Cu ad-cluster of 4 atoms on Si(111) with full H termination, one H to each top Si atom, lowest-energy isomer identified, without surface reaction; r2SCAN+rVV10 (remark: this method missed its lab check; rests on an intact structure that is metastable against reacting with the surface); energy per atom relative to the bulk metal: 1.58 eV; average energy per atom needed to remove all atoms of the cluster from the surface to vacuum as free atoms: 2.56 eV; energy cost of dividing into two surface-bound clusters with 2 and 2 atoms: 1.95 eV
Zn-substituted SrTiO3 perovskite (1 Zn replacing Ti, 1 O vacancy, 4-f.u. cell), stress-free monoclinic Cm phase, most stable ordering found, pseudocubic frame with a ≤ b ≤ c; LDA (remark: not checked against measurements; the cell is polar, so this may be a frozen ferroelectric's response; omits the quantum motion that keeps real SrTiO3 non-polar; includes local shifts around the defects); polarization P from ionic displacements and formal charges: 17.7 μC/cm2
Al(CH3CH(CH2)CH3)(Me-amd) adsorbed on Al/Rh-terminated RhAl(110), Me-amd: N,N'-dimethylacetamidinate; rev-vdW-DF2; largest C-N bond length inside the adsorbate: 1.47 Å
amorphous InGaZnO4 (cooled at 3 K/ps), O atom (bonded to 1 In, 1 Ga and 2 Zn; 2.52 Å from the defect) at an O vacancy (charge +2; the missing O was bonded to 2 Ga and 2 Zn; nearest metals Ga at 2.1 Å, Zn at 2.2 Å, Zn at 2.3 Å, Ga at 2.3 Å and In at 3.4 Å); r2SCAN (remark: not checked against measurements; a learned potential made the glass; without the cell's charged background, about 0.2 eV higher per unit of positive charge; with the core hole its sign may differ); initial-state O 1s binding energy relative to the average for oxygen in the defect-free film: 0.82 eV; initial-state ΔBE(O 1s) vs. the same atom without the defect: 0.72 eV